First-principles data

Q: What does GGA-PBEsol give for Pt5Al6 (Immm, #71)?
A: The volume is 15.0 Å³/atom.